DFT results

When AcBr<sub>2</sub>F in R3m, rhombohedral is calculated with vdW-DF-cx, the magnetic moment per atom is 0.00 Bohr magnetons per atom.